DFT results

LAK ΔSCF on r²SCAN geometries gives an O atom (neighbours Zn at 1.83 Å (which has 3 O), Zn at 1.86 Å (4 O), Zn at 1.91 Å (4 O); 2.89 Å from the defect) at an O vacancy (charge +2; the missing O was bonded to 1 In, 1 Ga and 1 Zn; nearest metals Zn at 2.2 Å, Ga at 3.0 Å, Zn at 3.4 Å, In at 3.4 Å and Zn at 3.4 Å) in low-density a-InGaZnO₄ model with ρ = 5.24 g·cm⁻³ (remark: not checked against measurements; a learned potential made the glass; the structure isn't a minimum in HSE06; includes a lasting rearrangement of the glass; without the cell's charged background, about 0.2 eV higher per unit of positive charge) a ΔEB(O 1s) with respect to the pristine-film O average of -1.01 eV.